Calculated properties

| formula | functional | remark | thermodynamic threshold (T = 0 K) [eV] |
|---|---|---|---|
| the gas-phase dissociative ionization e⁻ + Si(O)HMe → Si(O)H + CH3⁺ + 2 e⁻ | r2SCAN-D4//ωB97X-D3(BJ) | not checked against measurements | 13.46 |